Calculated properties

Task: estimate the LDA result for PdAuSn2 in P-3m1, trigonal (-1% strain applied along the [0001] axis).
Answer: calculated band gap 0.00 eV

Task: estimate the GGA-PBE result for HgZnSe2 in P3m1, trigonal (under 1 GPa pressure) (remark: without LO-TO splitting).
Answer: highest Γ-point phonon frequency 202 cm^-1

Q: What does GGA-PBEsol give for 19H-SiC (+3% strain applied along the [0001] axis)?
A: The strain averaged over the two transverse directions is -0.242 %.

Task: estimate the GGA-PBEsol result for BaSrHf2O6 in Imm2, orthorhombic (under 5 GPa pressure).
Answer: volume 13.5 Å^3/atom

Q: What does PET-OMAD-S (machine-learned potential) give for In2Ga5P7 in R3m, rhombohedral?
A: The volume is 21.6 Å^3/atom.

Task: estimate the r²SCAN result for cubic HfO2 in Fm-3m, cubic (under 6 GPa pressure).
Answer: lattice parameter along the a axis 4.999 angstrom, density 11.19 g/cc, average nearest-neighbor distance 2.165 angstrom, distance from oxygen to the closest atom in its first coordination shell 2.165 angstrom, longest O–neighbour distance in the first coordination sphere 2.165 angstrom and volume change -2.045 %
Experimentally, HfO2 (fluorite, Fm-3m) at ambient pressure has a = 5.12 Å and a density of 10.3 g/cm³ (high-temperature phase).

Task: estimate the r²SCAN result for GeSiO4 in Cmmm, orthorhombic (+1% strain applied along the [100] axis).
Answer: lattice parameter along the a axis 6.108 angstrom, b lattice parameter 6.118 angstrom, length of lattice vector c 2.766 angstrom, density 5.292 g/cc, average nearest-neighbor distance 1.809 angstrom and distance from silicon to the closest atom in its first coordination shell 1.790 angstrom

Task: estimate the revPBE result for Mn2SeTe in P-6m2, hexagonal.
Answer: maximum local spin moment 4.098 μB

Task: estimate the r²SCAN result for nitratine (NaNO3) in R-3c, rhombohedral (+0.5% strain applied along the [11-20] axis) (remark: doubtful).
Answer: harmonic mean of the directional hole effective masses 6.846 m_e

Q: What does MACE-MPA-0 (machine-learned potential) give for RuCoSi2 in P4/mmm?
A: The incompressibility is 264 GPa.

Q: What does GGA-PBEsol give for Fe5Co2Ni3 in P4/mmm, tetragonal?
A: The net magnetic moment μ is 1.74 μB/atom.

Q: What does rev-vdW-DF2 give for Nb2Ti2CN in Pm, monoclinic?
A: The density of electronic states g(E) within roughly 0.2 eV on either side of the Fermi level is 0.485 states/eV per atom.